{"formula": "NaDyS2", "sg": "No. 166", "xc": "HSE06 hybrid DFT", "remark": "4f levels left out", "calculated energy gap [eV]": 3.1}
{"formula": "Be2I3Br", "sg": "P2221", "xc": "r2SCAN+rVV10", "incompressibility [GPa]": 17}